Computed values

r2SCAN+rVV10 run on SnWO3 (P1) finished: volume = 14.7 Å³/atom
r2SCAN+rVV10 run on monoclinic Bi5Ga3 (C2/m) finished: density = 8.94 g/cm³, energy above competing phases = 25 meV/atom, cohesive energy = 2.70 eV/atom, states at Fermi level = 0.23 per eV per atom
DFT (r2SCAN) run on tetragonal CaO4Y2 (I-42d) finished: bulk modulus = 133 GPa
DFT (r2SCAN) run on Co3In7 (Im-3m) finished: volume = 19.9 Å³/atom
r2SCAN+rVV10 run on triclinic Ga2S5Si (P-1) finished: magnetic moment = 0.00 μB/atom
r2SCAN+rVV10 run on monoclinic MgSb5 (C2/m) finished: volume = 29.5 Å³/atom
hybrid DFT (HSE06) run on Al2O3 (C2/m) finished: computed band gap = 5.42 eV [measured: band gap = 7.4 eV (θ)]
DFT (r2SCAN) run on Ba3Sb2P4 (P21/c) finished: formation energy = -0.91 eV/atom
r2SCAN+U run on KBaMnFeVO5(PO4) (C2/m) finished: formation energy = -2.48 eV/atom
DD-r2SCANH with spin-orbit coupling run on Ba3Sb2 (Pnma) finished: computed band gap = 1.14 eV
hybrid DFT (HSE06) run on Cs2CuInCl6 (Fm-3m) finished: volume = 27.5 Å³/atom
DFT (r2SCAN) run on monoclinic AsLa5Ni2 (Cc) finished: density = 6.67 g/cm³, energy above competing phases = 91 meV/atom, cohesive energy = 4.51 eV/atom, states at Fermi level = 0.79 per eV per atom
DFT (r2SCAN) run on tetragonal MnN2Sc (I41/amd) finished: volume = 10.3 Å³/atom
r2SCAN+rVV10 run on orthorhombic cadmium selenate (Cmcm) finished: formation energy = -1.03 eV/atom [measured: CdSeO4 (phase not stated): formation enthalpy = -151.3 kcal/mol (298 K)]
TASK run on orthorhombic Ca2S4Sn (Pmn21) finished: computed band gap = 2.24 eV [measured: Ca2S4Sn (orthorhombic): band gap = 2.32 eV]
r2SCAN+rVV10 run on monoclinic CoS4ScV (Cm) finished: density = 3.88 g/cm³, energy above competing phases = 94 meV/atom, cohesive energy = 5.08 eV/atom
r2SCANh run on rhombohedral CoFeO3 (R3c) finished: magnetic moment = 0.00 μB/atom
DFT (r2SCAN) run on tetragonal ordered LaDyMgIn0.5Al0.5 (P-4m2) finished: shear modulus = 29.4 GPa, Young's modulus = 73.6 GPa
r2SCAN+rVV10 run on orthorhombic PTa6 (Cmcm), nonmagnetic calculation finished: volume = 17.1 Å³/atom
r2SCAN+U run on monoclinic MoO5V2 (C2/c) finished: volume = 10.7 Å³/atom
r2SCAN+rVV10 run on monoclinic Bi2IrO5 (C2/m) finished: computed band gap = 0.00 eV
DFT (r2SCAN) run on Au2Ga3Al (P4/mmm) finished: formation energy = -0.28 eV/atom
DFT (r2SCAN) run on monoclinic GeN4Zr2 (P2/m) finished: density = 5.75 g/cm³, energy above competing phases = 141 meV/atom, cohesive energy = 6.03 eV/atom, states at Fermi level = 0.05 per eV per atom
r2SCAN+rVV10 run on cubic Bi3GeIn4Li (P-43m) finished: formation energy = -0.12 eV/atom
DFT (LDA) run on tetragonal Al4Pt7Y (I4/mmm), compare: mixture finished: volume in LDA = 14.81 Å³ per atom, formation energy in LDA = -1.045 eV per atom
DFT (r2SCAN) run on BeTa2O6 (R32) finished: volume = 11.0 Å³/atom
DFT (r2SCAN) run on AlSi (P21/m), no spin finished: formation energy = 0.04 eV/atom
r2SCAN+U run on monoclinic O5Ti2V (C2/c) finished: computed band gap = 0.60 eV
r2SCAN+U run on CaMoO3 (Pnma) finished: shear modulus = 83 GPa, Young's modulus = 217 GPa
r2SCAN+rVV10 run on rhombohedral FTeV (R-3m) finished: density = 5.83 g/cm³, energy above competing phases = 153 meV/atom, cohesive energy = 4.42 eV/atom, states at Fermi level = 0.16 per eV per atom
DFT (r2SCAN) run on Ca3Ti3Cu4 (Pmma) finished: formation energy = -0.10 eV/atom
DFT (r2SCAN) run on Cd3IrO6 (R-3) finished: largest atomic moment = 1.12 μB, magnetisation = 0.00 T, lead of parallel spins over the best other order = -71 meV per magnetic atom